First-principles data

- clean NiSi(010) (Pnma setting, b the shortest axis), surface Ni atom (bonded to 4 Si, and to C and Al of the adsorbate; 0.2 Å above the adsorbate-free surface's top heavy atom) beside reacted AlEt3 (split into C4H10Al (on Ni) and C2H5 (on Si)), surface coverage 0.89 nm⁻²: RPBE ΔSCF on r2SCAN+rVV10 geometries (remark: its lab check passed, but had no case like this; the thin slab distorts; the surface is metastable, as it has a lower form; other products may be lower) Ni 2p3/2 relative binding energy (substrate line set to zero) -0.51 eV